Calculations on KCuMnS2 (space group I-4m2, tetragonal) with r²SCAN yield a ΔH_f of -1.04 eV atom⁻¹.
Calculations on TlInPo (space group P-3m1) with r2SCAN+rVV10 yield an atomic volume of 33.8 Å³/atom.
With HSE06+D3, we obtain for GaSI (space group Pca21, orthorhombic) a calculated bandgap energy of 3.26 eV.
With r²SCAN, we obtain for ScZrTc4 (space group F-43m, cubic) a ΔH_f of -0.32 eV atom⁻¹.